Simulation summary

With HSE06@PBE, we obtain for the (110) face of chalcopyrite AgInS2 (slab thickness = 4.2 Å) a conduction band minimum below the vacuum level of 3.89 eV.
Calculations on a 2D form of ordered In0.5Ga0.5Se in P6_3mc (3L) with optB88-vdW (remark: doubtful) yield a conduction band minimum below the vacuum level of 4.68 eV.
Calculations on the (110) face of Zn2SiO4 phase II (slab thickness = 9.9 Å) with GGA-PBE yield a conduction band minimum below the vacuum level of 5.45 eV.
With LAK, we obtain for the (11-20) face of RbYS2 in R-3m (slab thickness = 8.2 Å) a conduction band minimum below the vacuum level of 1.84 eV.
With DFT-LDA, we obtain for a 2D form of Zr2TiS3Se3 in R3 (number of layers: 1) (remark: doubtful) a conduction band minimum below the vacuum level of 5.64 eV.
Calculations on the (110) face of AlSb in F-43m (slab thickness = 17.4 Å) with GGA-PBEsol yield a conduction band minimum below the vacuum level of 4.27 eV. Experimentally, the (110) surface of AlSb (F-43m) has an electron affinity of 3.65 eV (single crystal, (110) face, photoelectric threshold minus gap).
With HSE06@PBE, we obtain for a sheet of Ga6SeS5 (remark: doubtful) a conduction band minimum below the vacuum level of 3.34 eV.
With HSE06@PBE, we obtain for the (11-20) face of ordered AgCl0.5Br0.5 in R-3m (slab thickness = 4.1 Å) a conduction band minimum below the vacuum level of 3.46 eV.
Calculations on the (010) face of In3P2Sb in Imm2 (slab thickness = 12.9 Å) with GGA-PBE yield a conduction band minimum below the vacuum level of 4.13 eV.
With optB88-vdW, we obtain for a 2D form of ordered HfSeTe0.75S0.25 in P3m1 (number of layers: 1) (remark: doubtful) a conduction band minimum below the vacuum level of 5.04 eV.
Calculations on a 2D form of MgSbSe3 with PBE0@PBE yield a conduction band minimum below the vacuum level of 4.38 eV.
With PW91, we obtain for the (001) surface of SrNiO2 in Cmcm (7.4 Å film) a conduction band minimum below the vacuum level of 3.21 eV.
Calculations on the (001) surface of moganite (SiO2) in C2/c (13.7 Å film) with r2SCAN meta-GGA yield a conduction band minimum below the vacuum level of 4.38 eV. Experiment gives SiO2 (amorphous) an electron affinity of 0.9 eV (298 K).
Calculations on the (001) face of rock-salt PbTe in Fm-3m (slab thickness = 13.1 Å) with HSE06 hybrid DFT yield a conduction band minimum below the vacuum level of 3.37 eV. Measurements on PbTe (Fm-3m) find an electron affinity of 4.7 eV.
With HSE06 hybrid DFT, we obtain for the (001) face of CdO in Fm-3m (slab thickness = 14.1 Å) a conduction band minimum below the vacuum level of 4.76 eV.
Calculations on the (11-20) face of SrZn2As2 in P-3m1 (slab thickness = 8.5 Å) with HSE06 hybrid DFT yield a conduction band minimum below the vacuum level of 2.79 eV.